Q: What does r2SCAN meta-GGA give for a (001) slab of SnRh$_{4}$FeMn$_{2}$ (Pmmn, No. 59)?
A: The surface energy is 1.65 J/m².

When ZnI2 (I41/acd) is measured, the band gap is 4.75 eV.
Q: What does HSE06 hybrid DFT give for ZnI$_{2}$ (I4$_{1}$/acd, No. 142)?
A: The calculated least direct gap is 3.87 eV and the calculated band gap with spin-orbit coupling is 3.51 eV.

Q: What does r2SCAN meta-GGA give for Ge$_{2}$Si (P$\bar{4}$2m, No. 111)?
A: The calculated least direct gap is 0.72 eV.

Task: estimate the RPBE result for a (111) slab of AlNi$_{8}$Co$_{12}$YLiB$_{6}$ (F$\bar{4}$3m, No. 216).
Answer: adsorption energy of H by RPBE -0.74 eV

Q: What does HSE06+D3 give for Au3IrSb4P8F48 (P-1)?
A: The energy of formation is -2.27 eV per atom.

Task: estimate the r²SCAN (on a learned potential's structures, which DFT didn't relax again where its forces were small, with any size correction from that potential's own relaxations) result for Be$_{4}$B$_{6}$O$_{13}$ (I$\bar{4}$3m, No. 217) (ion: Cu, by: interstitial, directions: 1).
Answer: migration barrier for interstitial Cu along the easiest path 4.53 eV

Task: estimate the the study of adsorption in HSE06+D4 (starting from r²SCAN+rVV10's structures) result for a (13$\bar{3}$) slab of Sc$_{2}$YGe$_{6}$SbTe$_{12}$ (C2/m, No. 12) (slab: large).
Answer: adsorption energy of CO by HSE06+D4 -0.69 eV

Task: estimate the r²SCAN+U result for pyrochlore V$_{2}$Tm$_{2}$O$_{7}$ (remark: 4f moments left out).
Answer: net moment 0.18 μB per atom